Computed values

| Compound | Symmetry | System | Method | Remark | Result |
|---|---|---|---|---|---|
| LuNi2Si2 | I4/mmm | - | r2SCAN + Boltzmann transport | this method missed its lab check | phonon-limited resistivity at 295 K (along a) 20.6 μΩ cm; phonon-limited resistivity at 295 K (along c) 11.4 μΩ cm; phonon-limited resistivity at 295 K (averaged over directions) 16.2 μΩ cm |
| oxygen vacancy with added hydrogen and fluorine near the interface between amorphous SiO2 and amorphous InGaZnO4 (model 2) | - | 0.4 Å into the a-SiO2 from interface 1 | hybrid DFT (HSE06) | one site in one model; shallow levels aren't counted; includes a wider rearrangement of the stack; its depth differs with its charge | stable charge across the gap of amorphous InGaZnO4 2 e |
| CH4* on Al/Sc-terminated Al3Sc(111) | - | - | r2SCAN+rVV10//rev-vdW-DF2 | the same calculation in rev-vdW-DF2 missed its lab check on binding energies | harmonic free energy of adsorption at 10 Pa (200 °C) 0.66 eV; harmonic free energy of adsorption at 10 Pa (300 °C) 0.83 eV; harmonic free energy of adsorption at 10 Pa (400 °C) 0.99 eV |
| amorphous HfF4 | - | reaction Hf* + 4 F* + Al(CH3)3(g) → Hf vacancy + HfF3(CH3)(g) + AlF(CH3)2(g) at a top Hf atom (originally bonded to 6 F), cell area 1.39 nm² | r2SCAN+rVV10 | this method missed its lab check on which materials etch; one site of one small amorphous model | overall reaction energy per atom removed 3.10 eV |
| aqueous [BF3(H2O)] | - | tetrahedral, singlet | B3LYP-D4/C-PCM with no outer waters | - | bond length from B to F 1.382 Å; bond length from B to water 1.574 Å |
| amorphous Ga2O3 | - | O atom (bonded to 3 Ga; 3.81 Å from the defect) at an O vacancy (charge +2; the missing O was bonded to 3 Ga; nearest metals Ga at 1.9 Å, Ga at 2.1 Å, Ga at 2.3 Å, Ga at 3.0 Å and Ga at 3.1 Å) | LAK on r2SCAN geometries | such values missed their lab check; a learned potential made the glass; includes a lasting rearrangement of the glass | quadrupole coupling C_Q of ¹⁷O 5.01 MHz |
| H interstitial in amorphous In-Ga-Zn-O (In:Ga:Zn = 4:1:1) | - | S2 (174-atom structural model) | DFT (r2SCAN) | a learned potential made the glass; not checked against measurements | mean energy over all O sites, relative to the most stable form found (charge +1) 0.69 eV; standard deviation of the energy over all O sites (charge +1) 0.31 eV |
| amorphous 2:1:1 indium-gallium-zinc oxide | - | In atom (with a share of the trapped electrons; neighbours O at 2.14, 2.28 and 2.31 Å; nearest metal In at 3.00 Å; 2.92 Å from the defect) at an O vacancy holding one H (charge -1; as H on metal; the missing O was bonded to 4 In; nearest metals In at 1.9 Å, In at 2.4 Å, In at 2.7 Å, In at 2.9 Å and In at 3.5 Å) | HSE06 on r2SCAN geometries | such values missed their lab check, which had only other elements; a learned potential made the glass; it may ionize in a larger cell; metals trap two of the electrons, and in HSE06 such forms are almost never as stable as charge +1 | quadrupole coupling C_Q of ¹¹⁵In -302 MHz; field-gradient asymmetry η 0.81 |
| cubic In2O3 (Ia-3) doped with 1.9×10²¹ cm⁻³ Sc (6.25% of the In sites) | - | neutral dopant in a periodic supercell, site coordinated by 6 O, undoped r2SCAN lattice parameters, site symmetry 2, without SOC | DFT (r2SCAN) | the same calculation in HSE06 missed its lab check; another form is close in energy, and other methods may prefer it | theoretical change in the band gap on doping (between the host-like band edges) 0.196 eV |
| MoO2I2 adsorbed on the Mo(111) surface | - | - | optB88-vdW//rev-vdW-DF2 | the same calculation in rev-vdW-DF2 missed its lab check; a bond is so stretched that an adsorbate may be little more than its pieces; some starts fell apart, so it may be short-lived | adsorption energy (negative if bound) -7.18 eV; formation energy (against Mo(s), HI(g), H2O(g) and H2(g)) -8.09 eV |
| AlNi | Pm-3m | freestanding 1.29-nm-thick (100)-oriented thin film, 9 atomic planes, Al termination on each side, ordered O adsorption on the top surface at 6.1 atoms nm⁻², [010] transport at 300 K | DFT (r2SCAN) | not checked against measurements | ballistic conductance per width (Fermi level shifted by -0.2 eV) 13.4 G₀/nm; ballistic conductance per width (Fermi level shifted by -0.1 eV) 13.9 G₀/nm; ballistic conductance per width (Fermi level shifted by +0.1 eV) 13.9 G₀/nm; ballistic conductance per width (Fermi level shifted by +0.2 eV) 14.2 G₀/nm |
| antipolar orthorhombic (Pbca) HfO2 with Er on 12.5% of the cation sites and compensating vacancies on 3.12% of the O sites | - | stress-free, one quasi-random Hf28Er4O62 cell | r2SCAN+rVV10 | not checked against measurements | shortest edge of the pseudocubic cell 5.037 Å; middle edge of the pseudocubic cell 5.105 Å; longest edge of the pseudocubic cell 5.240 Å |
| β-Si3N4(0001) slab capped with 6.0 OH/nm² and 6.0 NH/nm² | - | etch step (*N)2(*NH)SiF + HF(g) + NH3(g) → (*N)(*NH)SiF2 + *NH + NH3(g) (HF breaking the Si-N back bond (to *N), with NH3 as the proton's relay), in-plane cell area of 1.50 nm² | transition-state theory on HSE06-D3(BJ)//r2SCAN+rVV10 with a ωB97M-V cluster correction | r2SCAN+rVV10 missed its lab check on barriers; the products lie above the transition state; the surface is metastable, as it has a lower form | log10 of the rate constant of crossing the barrier in s⁻¹ (from the adsorbed state, 25 °C) -5.9; log10 of the rate constant of crossing the barrier in s⁻¹ (from the adsorbed state, 250 °C) 2.0; log10 of the rate constant of crossing the barrier in s⁻¹ (from the adsorbed state, 600 °C) 6.3 |
| amorphous InGaZnO4 (cooled at 3 K/ps) | - | O atom (bonded to 1 In, 1 Ga and 1 Zn at 1.83 to 2.07 Å), defect-free, quenched sample 8 | DFT (r2SCAN) | such values missed their lab check; a learned potential made the glass; the sign means little, as η is near 1 | quadrupole coupling C_Q of ¹⁷O 2.99 MHz; field-gradient asymmetry η 0.94 |
| a C dangling bond (backed by three C, a C on a Si site of the top layer) near the interface of SiO2 on the polar faces of 4H-SiC (model 4) | - | 0.9 Å into the 4H-SiC from interface 1, the Si face, (0001), of 4H-SiC against SiO2, total charge +1, reaction: C-H + H on an anion → bare C + H2 | r2SCAN + transition-state theory with a kT/h prefactor | one path at one site in one model; the same calculation in HSE06 missed its lab check | log10 of the zero-point-corrected reverse rate per second (at 125 °C) 0.5; log10 of the zero-point-corrected reverse rate per second (at 400 °C) 5.8 |
| disordered RuO2 layer on Ru(0001), with 3.8 OH per nm² (a model of ruthenium's native oxide) | - | reaction OH* + BuSH → SBu* + H2O (BuSH = butanethiol), 1.57 nm² cell | rev-vdW-DF2//r2SCAN+rVV10 | r2SCAN+rVV10 missed its lab check on barriers; its electronic state is in doubt; one patch of a glass that a learned potential made | activation barrier (from the adsorbed state) 0.86 eV; transition-state energy (relative to the separated reactants) -0.63 eV |
| Si0.5Ge0.5(100)-2×1 capped with one Cl per dimer atom | - | etch step (*Si)SiCl3 + *Ge-Cl → *Si-*Ge + SiCl4(g) (SiCl4 leaving, with a neighbour's Cl; once the site has reacted with 2 Cl2), cell area 1.22 nm² | r2SCAN+rVV10 | includes the strain of a crowded layer; one random arrangement of the alloy | Si-Cl distance at the transition state (a bond that the reaction forms) 2.28 Å; Ge-Cl distance at the transition state (a bond that the reaction breaks) 2.38 Å; Si-Si distance at the transition state (a bond that the reaction breaks) 3.32 Å; lower bound on the transition state's imaginary frequency 101 cm-1 |
| β1-AlCu3 | Fm-3m | - | hybrid DFT (HSE06) | not checked against measurements; the lattice has imaginary phonons at 295 K in one or more functionals | product ρλ of resistivity and mean free path (constant mean free path) 7.11 ×10⁻¹⁶ Ω m² |
| methylated amorphous SiO2 (a model of SiOCH), with 2.8 Si-CH3 and 1.4 OH per nm² | - | reaction [C8H17O3P]H* + Ru(EtCp)2 → [C8H17O3P]Ru(EtCp)* + EtCpH (Ru(EtCp)2 = bis(ethylcyclopentadienyl)ruthenium) at a full inhibitor layer of octylphosphonic acid (bound by OctPO3H2 + OH* → PC8H18O3* + H2O; 0.7 per nm²), 1.45 nm² cell, gas at 10 Pa | transition-state theory on ωB97M-V//r2SCAN+rVV10 | not checked against measurements; an unconfirmed saddle; one patch of a glass that a learned potential made; the slab may have a lower form; with estimated vibrations | Arrhenius activation energy of the reaction from the adsorbed state (250 °C) 2.43 eV; log10 of the rate constant of the reaction from the adsorbed state in s⁻¹ (250 °C) -10.2; log10 of the reverse rate constant in s⁻¹ (250 °C) 3.8; log10 of the forward rate per site in s⁻¹, ignoring the reverse reaction (250 °C) -15.5 |
| RuSi | Pm-3m | interstitial F diffusion | PBEsol + harmonic transition-state theory on rescaled r2SCAN geometries and vibrations | not checked against measurements; most of the impurity would be trapped at vacancies, so a measured diffusivity would be lower | log10 of the diffusivity in m²/s (100 °C) -13.3; log10 of the diffusivity in m²/s (400 °C) -10.3; log10 of the diffusivity in m²/s (800 °C) -9.0; activation energy of diffusion (Arrhenius slope at 400 °C) 0.49 eV; log10 of the diffusion prefactor D0 in m²/s (400 °C) -6.7 |
| VSi2 | P6222 | off-center N on Si's site | DFT (r2SCAN) | - | relaxation volume (243-site supercell) 1.1 Å³; distance from the defect atom to the nearest Si atom 1.79 Å; displacement of the N defect atom from the center of its site 1.09 Å; Bader charge of the N defect atom -1.69 e |
| conversion of H2O and GeCl(OH)3 to HCl and Ge(OH)4 in an aqueous medium | - | 1 M undissociated species in pure water, implicit solvent only | DLPNO-CCSD(T)/CBS//B3LYP-D4 plus ωB97M-V/SMD solvation | checked against only a few measurements | Gibbs energy of reaction at 25 °C 25.0 kJ/mol |
| diamond cubic Si | Fd-3m | Ge on Si's site next to interstitial Fe, charge +1, spin 3/2, about Cs symmetry, nucleus: Si with 4 Si at 2.33 to 2.39 Å and 1 Fe at 2.47 Å, 2.47 Å from the atom with the most spin | PBEsol on HSE06 geometries | - | net spin on the atom (in its Voronoi cell) 0.054 electrons |
| a parallel bilayer of H-MoTe2 in AbA BcB stacking | - | sites lettered from the bottom, anions in capitals, in an applied vertical field D/ε0, positive upward, atoms held fixed, steps are vacuum above minus below, without the applied field's own drop | DFT-LDA | not checked against measurements | electrostatic potential step at -2 V/nm -2598.5 mV; electrostatic potential step at -1 V/nm -1333.8 mV; electrostatic potential step at -0.4 V/nm -575.2 mV; electrostatic potential step at 0 V/nm -69.4 mV; electrostatic potential step at 0.4 V/nm 436.5 mV; electrostatic potential step at 1 V/nm 1195.0 mV |